Simulation summary

At the B3LYP-D4/C-PCM level, the third transition state in the aqueous cleavage of the Si-H bond of SiH3-H by OH⁻ (3 further explicit waters, etchant at 1 mol/L, associative path; at this point: H transfer) shows a Si-H distance (bond to the leaving group) of 3.398 Å and a magnitude of the imaginary frequency of 1157 cm-1. According to ωB97X-D3(BJ), the gas-phase silylation SiH2Cl2 + SiHCl3 → SiHCl2SiCl3 + H2 has a Si-H distance (reacting bond in the first reactant) of 1.47 Å, a Si-H Mayer bond order (reacting bond in the first reactant) of 0.94, a Hirshfeld charge on the Si in the first reactant of 0.35 e, a H-Si distance (reacting bond in the second reactant) of 1.47 Å and a H-Si Mayer bond order (reacting bond in the second reactant) of 0.94. At the B3LYP-D4/C-PCM level, the intermediate in the aqueous oxidation of the Si-H bond of Si(SiH3)3-H (a cluster model of silicon) by ClO⁻ (3 further explicit waters, etchant at 1 mol/L, multistep oxidation; at this point: adduct) shows a Si-H distance (bond to the leaving group) of 1.496 Å, a Si-O distance (new bond) of 1.930 Å and an angle between the new bond and the bond to the leaving group of 90 degrees. According to PBE0-D3(BJ), gaseous SiH3Me has a Si-H distance (centre to ligand) of 1.487 Å, a Si-C distance (centre to ligand) of 1.870 Å, an intrinsic atomic orbital charge on the central Si of 0.65 e and a Bader charge on the central Si of 2.72 e.